Computed values

Calculations on an O atom (bonded to 1 In, 1 Ga and 1 Zn at 1.83 to 2.12 Å) in amorphous InGaZnO4 (cooled at 3 K/ps) (defect-free, quenched sample 2) with HSE06 on r2SCAN geometries (remark: such values missed their lab check; a learned potential made the glass) yield a quadrupole coupling C_Q of ¹⁷O of 3.65 MHz.

With ωB97M-V//ωB97X-D3(BJ), we obtain for the gas-phase dissociation SbH2(iPr)⁻ → SbH(iPr) + H⁻ (remark: not checked against measurements; the ion is at best metastable) a dissociation energy at 0 K of 1.35 eV.

With HSE, we obtain for lutetium-doped wurtzite Al₀.₇₅Sc₀.₂₅N (4.17% of cation sites) (stress-free, one quasi-random Al34Sc12Lu2N48 cell) (remark: the same calculation in r2SCAN+rVV10 missed its lab check) an optical permittivity perpendicular to c of 4.68 and an optical permittivity along c of 4.87.

Calculations on an In atom (bonded to 5 O; to 6 O without the defect; 3.16 Å from the defect) at an O vacancy (charge 0; the missing O was bonded to 2 Ga and 1 Zn; nearest metals Ga at 1.4 Å, Ga at 1.7 Å, Zn at 2.0 Å, Zn at 3.0 Å and In at 3.2 Å) in In-Ga-Zn oxide (amorphous, 2:1:2 metal atomic ratio) with r²SCAN (remark: not checked against measurements; a learned potential made the glass; with the core hole its sign may differ) yield an initial-state In 1s binding-energy shift (relative to its element's mean in the defect-free film) of 0.08 eV and an initial-state In 1s binding-energy shift (relative to the same atom without the defect) of 0.01 eV.